DFT results

When an ultrathin sheet of Ga₂TeSe in No. 62 (layer number N = 1) is calculated with rVV10, the conduction-band effective mass is 0.14 m0.
We ran BEEF-vdW on ScCuIn in No. 194 and found that its D(E) averaged from about 0.2 eV below to about 0.2 eV above E_F is 0.794 states/eV per atom.